Q: What does HSE06 give for RbBa2GaSe4 [Pnma]?
A: The theoretical least direct gap is 3.39 eV.